formula; space group; system; expt.; theory; remark; result
FeZn2Si; Fm-3m; at the lattice parameters of Co2FeSi; -; LDA; -; "near-Fermi-level density of states (DOS, window half-width ≈ 0.2 eV) 0.665 states/eV per atom; mean magnitude of the group velocity on the Fermi surface 3.990 10⁵ m/s; largest on-site spin moment 0.000 μB"
Sn3As4; P-43m; -; -; LDA; -; "Voigt–Reuss–Hill shear modulus 24.67 GPa; Young's modulus (Voigt–Reuss–Hill average) 62.65 GPa; elastic tensor component C11 67.77 GPa; elastic tensor component C12 34.16 GPa; elastic tensor component C44 31.91 GPa"
SnO2; Fd-3m; -; SnO2 (tetragonal, P42/mnm): formation enthalpy -580.7 kJ/mol (298 K); WC; doubtful: it includes the strain energy of another functional's geometry; E_form -1.2 eV per atom
HfWS3Te; P3m1; -; -; AM05; -; theoretical E_gap 0.0 eV
K2BaS2; P-3m1; -; -; r2SCAN+rVV10; doubtful; directional harmonic mean hole mass ⟨1/mh*⟩⁻¹ 2.564 m0
B2 W0.5Mo0.5; -; -3% [111] uniaxial strain; -; GGA-PBEsol; -; volume 15 A^3/atom
BaAl2ZrO6; P21/m; -; -; MACE-MPA-0 (machine-learned potential); -; volume 15 A^3/atom
AgLi2As; Cmcm; -; -; MACE-MPA-0 (machine-learned potential); without LO-TO splitting; top zone-centre optical mode 362 cm⁻¹
ordered W0.5Mo0.5Te2; Pmmn; -0.75% [001] uniaxial strain; -; rVV10; doubtful; directional harmonic mean hole mass ⟨1/mh*⟩⁻¹ 1.452 m0
ordered In0.5Ga0.5Se; I222; (001) in-plane biaxial strain of -2%; -; GGA-PBE; -; volume 26 A^3/atom
Mg2Zn3O5; Imm2; +0.5% biaxial strain in the (010) plane; -; MACE-MPA-0+D3(BJ) (machine-learned potential); -; "elastic strain energy 0.422 meV atom⁻¹; mean biaxial stress (tension positive) 1.113 GPa"
Al3Zr4C6; P6_3/mmc; -1.5% [0001] uniaxial strain; -; MACE-MPA-0 (machine-learned potential); -; volume 12 A^3/atom